DFT results

We ran r2SCAN on Mg2ZrO4 (space group Fd-3m) and found that its V/N is 11.5 Å3/atom. We ran PBEsol on Zr2Ti3N5 (space group R-3m) (+1.5% (0001) biaxial strain) and found that its V/N is 10.5 Å3/atom. When Ta2NbC3 (space group P3) is calculated with PBEsol, the V/N is 11.9 Å3/atom. We ran r2SCAN on PtCo2NiB4 (space group Pm) (-1% (100) biaxial strain) and found that its V/N is 8.4 Å3/atom.